Simulation summary

With rVV10, we obtain for InSbS3 (space group Pmn2_1, No. 31) (remark: without LO-TO splitting) a top zone-centre optical mode of 317 cm⁻¹.
With optPBE-vdW, we obtain for Pt3Si (space group I4/mcm, No. 140) an electronic density of states near the Fermi level (within about 0.4 eV) of 0.403 states/eV per atom and a highest Γ-point phonon frequency of the simulation cell of 375.4 cm⁻¹.
With DFT (LDA), we obtain for ordered PbGe3.5Si1.5 (space group P3m1, No. 156) an electronic density of states near the Fermi level (within about 0.4 eV) of 0.178 states/eV per atom.
With DFT-HSE06, we obtain for BeCd4STe4 (space group Imm2) (remark: doubtful: the cell and its end members may not have kept one structure) a formation energy referenced to the Imm2 phases of Be5STe4 and Cd5STe4 of 65.73 meV/atom.
With DFT-r2SCAN, we obtain for CsSbCl6 (space group R-3, No. 148) ((0001)-plane biaxial strain: +2.4%) a lowest ω_opt(Γ) (< 0 if imaginary) of 32.42 cm⁻¹, a ⟨ε∞⟩ of 2.775, a directionally averaged long-wavelength refractive index of 1.666 and an optical birefringence (extraordinary minus ordinary) of 0.035.
Calculations on monoclinic Ba2BiTaO6 with DFT-PBEsol yield a static dielectric constant of 79.0.
Calculations on Mg2Pb2SnS5 (space group R3m, No. 160) (P = 1 GPa) with DFT-PBEsol yield a volume per atom of 21.7 A^3/atom.
With DFT (LDA), we obtain for LiPbNO (space group R3m, No. 160) (remark: doubtful: it includes the strain energy of another functional's geometry) a ΔEf of -0.59 eV/atom.
Calculations on KLaSTe (space group R3m, No. 160) with DFT-PBEsol yield a ⟨ε∞⟩ of 5.894, a directionally averaged long-wavelength refractive index of 2.428 and an optical birefringence (extraordinary minus ordinary) of -0.421.
Calculations on Hg5SSeTe3 (space group R3m, No. 160) with PET-MAD-S 1.6 (machine-learned potential) yield a volume per atom of 32.5 A^3/atom.
Calculations on MgCd2ZnO4 (space group R3m, No. 160) with AM05+U (remark: doubtful: the gap is so narrow that the bands may be inverted) yield a directional harmonic mean hole mass ⟨1/mh*⟩⁻¹ of 0.398 m₀.
With HSE06+D3(BJ), we obtain for HfTiSe2Te2 (space group P2/m, No. 10) (+2% uniaxial deformation along [010]) a lowest ω_opt(Γ) (< 0 if imaginary) of -130.6 cm⁻¹.
With DFT-PBEsol, we obtain for MgSn2Bi2 (space group Cmc21) (on the lattice of MgSn2Sb2) a mean nearest-neighbour distance of 3.074 angstrom and a mean distance between the Bi site and its first-shell neighbors of 3.173 angstrom.
Calculations on LaRh3Al2 (space group P6/mmm, No. 191) (constrained to the LaAg3Al2 lattice) with DFT-HSE06 yield a calculated VBM–CBM gap of 0.00 eV.
With HSE12s, we obtain for Zn4SiGe3N8 (space group P1) a calculated VBM–CBM gap of 3.95 eV.
Calculations on Sr2CdO2ClBr (space group I4mm, No. 107) (constrained to the Sr2ZnO2ClBr lattice) with DFT-r2SCAN yield a lowest ω_opt(Γ) (< 0 if imaginary) of -161.4 cm⁻¹, a ⟨ε∞⟩ of 3.692, a directionally averaged long-wavelength refractive index of 1.921 and an optical birefringence (extraordinary minus ordinary) of 0.007.